Computed values

compound; space group; theory; result; lab value
GeTe; Pnma, #62; HSE06; "computed min. direct gap 0.84 eV; computed band gap including spin-orbit coupling 0.48 eV"; GeTe (amorphous): optical gap 0.7 eV (amorphous)
MgAl2SiN4; Pmn21; HSE06; computed min. direct gap 5.82 eV; -
scheelite-type BaWO₄; I4₁/a, #88; HSE06; "computed min. direct gap 6.47 eV; ρ_calc 6.29 g cm⁻³; energy relative to competing phases -113 meV atom⁻¹"; density 6.4 g/cm³ (tetragonal)
RbNbF₆; R-3, #148; HSE06; computed min. direct gap 7.66 eV; -
Ba₂FeUO₆; Fm-3m, #225; HSE06; computed min. direct gap 3.95 eV; -
Rb₂LiAsO₄; Cmc2₁, #36; HSE06; "computed min. direct gap 5.71 eV; computed band gap including spin-orbit coupling 5.67 eV"; -
Kurrol's salt (NaPO₃); P2₁/c, #14; HSE06; computed min. direct gap 7.06 eV; -
monoclinic Ni₃(AsO₄)₂; -; r2SCAN+U; computed min. direct gap 3.23 eV; -
La4MgMo2O12; R-3; HSE06; "computed min. direct gap 1.82 eV; ρ_calc 6.75 g cm⁻³; energy relative to competing phases 61 meV atom⁻¹"; -
AgCdInSe3; Cm; HSE06; computed min. direct gap 0.74 eV; -
Li₆O(AsO₄)Br; F-43m, #216; HSE06; computed min. direct gap 5.65 eV; -
Ge; -; HSE06; "computed min. direct gap 0.87 eV; computed band gap including spin-orbit coupling 0.70 eV"; -
Ag₃Cl₂F; I4/mmm, #139; HSE06; computed min. direct gap 3.75 eV; -
CoPSe; Pbca; r2SCAN; computed min. direct gap 1.12 eV; -
In₂GeSe₄; C2/m, #12; HSE06; "computed min. direct gap 0.91 eV; computed band gap including spin-orbit coupling 0.53 eV"; -
Cs₃AgF₆; I4/mmm, #139; HSE06; computed min. direct gap 2.19 eV; -